Computed values

[RPBE] chlorine solute at the Σ7 CSL symmetric tilt boundary (321)[-111] in fcc iridium, one segregated atom for every 0.83 nm² of boundary (remark: the same calculation in r2SCAN missed its lab check): segregation energy from a substitutional site in bulk Ir (negative if bound) (most stable site) = -2.05 eV